Formula  Symmetry  System  Theory  Remark  Result
Sr2Au2Ge3  P21/m  neutral Ge vacancy (3-fold site), 28-atom cell  r2SCAN+SOC  -  density of states within about 0.4 eV of the Fermi level 0.352 states/eV per atom
Nb2S  #12  Se atom occupying a S lattice site (site 1 of 2), 1 in 12  HSE06 hybrid DFT  -  density of states within about 0.4 eV of the Fermi level 0.436 states/eV per atom
WPt6Ag  #123  neutral missing Pt atom (next to 8 Pt and 4 W), 32-atom cell  optB88-vdW  -  density of states within about 0.4 eV of the Fermi level 0.720 states/eV per atom
RhAl5  #140  neutral missing Al atom (9-fold site), 48-atom cell  DFT (PBEsol)  -  density of states within about 0.4 eV of the Fermi level 0.345 states/eV per atom
NbPt7  #12  neutral missing Pt atom (next to 1 Nb and 11 Pt), 32-atom cell  BEEF-vdW  -  density of states within about 0.4 eV of the Fermi level 0.869 states/eV per atom
Y2Pd4GaSn3  #115  neutral missing Y atom, 30-atom cell  r2SCAN meta-GGA  -  density of states within about 0.4 eV of the Fermi level 0.484 states/eV per atom
W3GeSi5  #42  -  vdW-DF2  -  density of states within about 0.4 eV of the Fermi level 0.157 states/eV per atom
MgLa2Zn3In4  #115  -  r2SCAN+D3(BJ)-ATM  -  density of states within about 0.4 eV of the Fermi level 0.324 states/eV per atom
NbRuCoAg  #47  Pt atom occupying a Ru lattice site, 25% Pt  r2SCAN meta-GGA  -  density of states within about 0.4 eV of the Fermi level 0.669 states/eV per atom; spin polarisation near the Fermi level -4.08 %; net spin moment of the cell 3.813 μB; largest spin moment on one atom 1.432 μB
GeSi6C  #38  -  DFT-LDA  -  density of states within about 0.4 eV of the Fermi level 0.114 states/eV per atom
Ca2RhN2  #139  neutral H interstitial, 25-atom cell  HISS  doubtful: the cells may be in different spin or electronic states, so their differences needn't come from the stated change  density of states within about 0.4 eV of the Fermi level 0.324 states/eV per atom
TaSn2S4Se2  C2/m  -  r2SCAN+SOC  -  density of states within about 0.4 eV of the Fermi level 0.239 states/eV per atom
CaCoNiGe2  #119  neutral missing Co atom, 25-atom cell  HSEsol  -  density of states within about 0.4 eV of the Fermi level 0.347 states/eV per atom; spin polarisation near the Fermi level 11.36 %; net spin moment of the cell 5.822 μB; largest spin moment on one atom 1.650 μB
dipalladium silicide  #189  -  HISS  -  density of states within about 0.4 eV of the Fermi level 0.157 states/eV per atom
Ti4CuAl  #123  neutral Ti antisite on the Cu site, 24-atom cell  r2SCAN meta-GGA  -  density of states within about 0.4 eV of the Fermi level 0.950 states/eV per atom
La3Pd4  #148  Ba atom occupying a La lattice site, 1 in 12  rev-vdW-DF2  -  density of states within about 0.4 eV of the Fermi level 0.575 states/eV per atom